Computed values

1. tetragonal MgIr4Ge6 [I-42m]: r²SCAN shear modulus G 77.5 GPa, Young's modulus of elasticity 201 GPa, Poisson's coefficient ν 0.30, D_calc 10.7 g cm⁻³, B 166 GPa, universal anisotropy index (5G_V/GR + KV/KR − 6) 0.43
2. orthorhombic TiIr [Cmmm]: r²SCAN shear modulus G 81.9 GPa, Young's modulus of elasticity 221 GPa, Poisson's coefficient ν 0.35, D_calc 13.4 g cm⁻³, B 242 GPa, universal anisotropy index (5G_V/GR + KV/KR − 6) 0.83